With HSE06, we obtain for Hf3NbPd8 (C2/m) (on the lattice of NbV3Pd8) a calculated band gap of 0.00 eV.

As measured, unstrained MnCu2Al (Heusler, Fm-3m) has a band gap of 0 eV (metallic, no gap). Calculations on cubic MnCu2Al (Fm-3m, no. 225) (lattice fixed to that of MnNi2Al) with HISS yield a calculated band gap of 0.00 eV.

Calculations on tetragonal NOClF4 (I4cm, no. 108) with DSH yield a calculated band gap of 6.55 eV.

Calculations on tetragonal Cu2ZnSnS4 (I-4, no. 82) (+2.4% isotropic strain within the (001) plane) with revPBE0 yield a calculated band gap of 1.91 eV.

Calculations on GaAl5N6 (P31m) with LAK yield a calculated band gap of 4.91 eV.

With TPSSh, we obtain for tetragonal ordered In0.5Al0.5Sb (P-4m2, no. 115) (-1% isotropic strain within the (001) plane) a calculated band gap of 1.20 eV.

Calculations on rhombohedral LiThNS (R-3m, no. 166) with PBEsol yield a calculated band gap of 1.71 eV.

Calculations on orthorhombic ordered Zr0.5Ti0.5CoSi (Imma, no. 74) with HSE06 yield a calculated band gap of 0.00 eV.

In experiments on Mo0.5W0.5C (hexagonal, P-6m2), the band gap is 0 eV (a metal, no gap). Calculations on hexagonal ordered Mo0.5W0.5C (P6_3/mmc, no. 194) with SCAN yield a calculated band gap of 0.00 eV.

With HSE06, we obtain for monoclinic PdAuZn (Cm, no. 8) a calculated band gap of 0.00 eV.

With PBEsol, we obtain for monoclinic ordered K0.5Rb0.5AlS2 (Pm, no. 6) a calculated band gap of 3.19 eV.

With LDA (VWN), we obtain for tetragonal Fe3N2 (I4/mmm, no. 139) (remark: not the ground state) a calculated band gap of 0.00 eV.